Computed values

Al₃₅NbN₃₆(101̄0) (space group No. 156) by DFT-r2SCAN -> surface formation energy 2.21 J/m^2
NaTiSiSb(001) (space group No. 129) by r²SCAN+rVV10 -> surface formation energy 0.25 J/m^2
GeTe3 (space group Pmm2), (011) surface by r²SCAN+rVV10 -> surface formation energy 0.36 J/m^2
LaRhGe₃(210) (space group No. 223) by DFT-r2SCAN -> surface formation energy 0.93 J/m^2
YbCN₂(011̄5) (space group No. 166) by DFT-r2SCAN (remark: perhaps lowered by a distortion) -> surface formation energy 1.22 J/m^2
ScPd₇(001) (space group No. 139) by DFT-r2SCAN -> surface formation energy 1.66 J/m^2
LiRh₅In₆(011) (space group No. 59) by r²SCAN+rVV10 -> surface formation energy 1.51 J/m^2
Hf2TiO6 (space group P21/c), (31-1) surface by r²SCAN+U -> surface formation energy 1.05 J/m^2